| formula | space group | measured | functional | result |
|---|---|---|---|---|
| elpasolite LuNaCs2F6 | - | - | HSE06, on the structure from r²SCAN, of the electrons alone, at long wavelengths | refractive index n (HSE06) 1.479; Δn (HSE06) 0.000 |
| NiLuC2 | #38 | - | r2SCAN meta-GGA | average volume per atom 11.4 Å³/atom |
| SnICl | #62 | - | r²SCAN+rVV10 | frequency of the lowest-lying optical mode -25 cm⁻¹; wavenumber of the highest vibrational mode at the Brillouin zone center with TO–LO splitting 216 cm⁻¹ |
| scheelite-type strontium molybdate | - | density = 4.662 g/cm³ (298 K) | r2SCAN meta-GGA | ρ_calc 4.69 g/cm³; E_hull (compound itself excluded from the hull) -256 meV atom⁻¹; cohesive energy 5.90 eV per atom |
| calcite (calcium carbonate) | - | density = 2.71 g/cm³ (trigonal (marble)), cohesive energy = 5.916 eV per atom | r2SCAN meta-GGA | ρ_calc 2.71 g/cm³; E_hull (compound itself excluded from the hull) -223 meV atom⁻¹; cohesive energy 6.08 eV per atom |
| aluminum monoxycarbide (Al2CO) | #33 | - | r²SCAN, averaged at 300 K | direction-averaged hole mass 1.30 m₀ |
| MnBr3 | P31 | - | r²SCAN+rVV10 | ρ_calc 4.59 g/cm³; E_hull (compound itself excluded from the hull) 52 meV atom⁻¹; cohesive energy 2.87 eV per atom |
| sodium azide (NaN3) | #187 | - | r2SCAN meta-GGA | average volume per atom 14.3 Å³/atom |